Simulation summary

initially clean asymmetric-dimer Si(100)-p(2×2) with Br added to a coverage of 5.1 × 10¹⁴ atoms/cm², recoil ejection of SiBr from the surface, 1.18 nm² cell, 0 K, one simulation of a 17.2 eV kick along the outward normal to the whole SiBr unit, which is anchored by 3 Si-Si bonds and whose Si sits 2.10 Å below the top atom
functional: r²SCAN molecular dynamics
local moment μ(SiBr) (within atomic spheres, t = 77.57 fs): 0.23 μ_B
local moment μ(SiBr) (within atomic spheres, t = 90.94 fs): 0.27 μ_B
local moment μ(SiBr) (within atomic spheres, t = 102.69 fs): 0.30 μ_B